DFT results

Within HSE06@PBE, SnAl6ZnN8 (Pm) is found to have a calculated band gap of 3.60 eV.

Cr2TiNa2O7 (Fmmm) was studied in r²SCAN, where its largest atomic spin magnetic moment equals 2.270 Bohr magnetons.

SnSSe (Cm) (Cm order with 42% unlike pairs) was studied in r²SCAN (remark: doubtful: it includes the strain energy of another functional's geometry), where its ΔE relative to the Cm ordered structure (50% unlike pairs) equals 0.307 meV atom⁻¹.

Sc2CdS4 (Aem2) was studied in GGA-PBE (remark: doubtful: it includes the strain energy of another functional's geometry), where its relative energy E_rel (reference: I-4 ordering) equals 11.53 meV atom⁻¹.

Within GW (G0W0 from PBE), β-GaN is found to have a calculated direct band gap of 2.896 eV. Experimentally, it has a band gap of 3.3 eV (zincblende, 0 K, direct).

W2S3Se (P3m1) (-1% biaxial strain in the (0001) plane) was studied in PET-OMAD-S+D3(BJ) (machine-learned potential), where its volume per atom equals 16.8 Å^3/atom.

CdSnO3 (C2/m) (-1.2% uniaxial strain along [010]) was studied in GGA-PBE, where its volume per atom equals 14.4 Å^3/atom.

Within HSE, Ga2La3Gd3O10 (Fmm2) is found to have a magnetization M of 1.17 μ_B/atom.

Within GGA-PBEsol, zinc-blende AlP (F-43m) is found to have an a of 5.469 angstrom, a crystal density of 2.353 g/cm^3, a mean nearest-neighbor separation of 2.368 angstrom, a shortest center-to-vertex distance in the Al coordination polyhedron of 2.368 angstrom and a maximum distance from Al to its first-shell neighbors of 2.368 angstrom. In experiments on it, a = 5.451 Å (cubic) and the density is 2.4 g/cm³ (cubic, 300 K).

cubic double perovskite Sr2MnMoO6 (Fm-3m) was studied in GGA-PBEsol, where its magnetization M equals 0.12 μ_B/atom.

Within PET-OMat-S (machine-learned potential), Nb3HfN4 (C2/m) is found to have a bulk modulus of 303 GPa.

Within HSEsol, mawbyite (H2PbFe2As2O10) (spins alternating (110) planes) is found to have a calculated direct band gap of 3.167 eV and a largest atomic spin magnetic moment of 4.021 Bohr magnetons.

Ag2NiSn (Pm) was studied in SevenNet-0 (machine-learned potential), where its frequency of the lowest Γ-point optical mode (negative values denote imaginary frequencies) equals 42.36 cm^-1.

SnSiGe2 (Fmm2) was studied in GGA-PBEsol, where its volume per atom equals 26.2 Å^3/atom.

Within r2SCAN+rVV10, ScGaO3 (Pnma) is found to have a formation energy of -3.02 eV/atom.

HfSn3O8 (I-42m) was studied in GGA-PBEsol, where its volume per atom equals 11.3 Å^3/atom.

L12 Pd3Lu was studied in revPBE, where its formation energy equals -0.83 eV/atom.

Within GGA-PBEsol, wurtzite CdS (P6_3mc) (+6.75% shear strain between [0001] and [1-100]) is found to have an orientationally averaged effective hole mass (harmonic average) of 0.319 m0, an energy difference ΔE with respect to the unstrained lattice of 5.269 meV atom⁻¹ and a τ of 1.013 GPa. Measurements on unstrained CdS (P63mc) find a hole mass of 0.81 m_e (300 K).

CSi7 (Pmm2) was studied in GFN1-xTB (tight binding), where its volume per atom equals 18.8 Å^3/atom.

CuAgBr2 (R-3m) (on the lattice of AgCuCl2) was studied in GGA-PBEsol, where its electron effective mass m* equals 0.18 m0.

Within PET-OMat-S (machine-learned potential), TiTa2HfO8 (Cmm2) is found to have a frequency of the lowest Γ-point optical mode (negative values denote imaginary frequencies) of 84.93 cm^-1.

Within PET-OMat-S (machine-learned potential), SnSi7 (Pm) (-1% biaxial strain in the (001) plane) is found to have a volume per atom of 21.7 Å^3/atom.

Within DFT-LDA, MgAgAl2 (P-6m2) (at 6 GPa) is found to have a N(E) within ~0.2 eV of EF of 0.437 states/eV per atom and an avg. Fermi velocity vF of 9.670 10⁵ m/s.

Within GGA-PBEsol, Fe2In2CSe (P4mm) (-0.8% biaxial strain in the (001) plane) is found to have a N(E) within ~0.2 eV of EF of 0.518 states/eV per atom, an energy difference ΔE with respect to the unstrained lattice of 1.630 meV atom⁻¹ and a mean in-plane stress (negative in compression) of -1.768 GPa.